DFT-r2SCAN gives YGe3 (Cmcm) (2 GPa) a ΘD (elastic) of 380.7 K.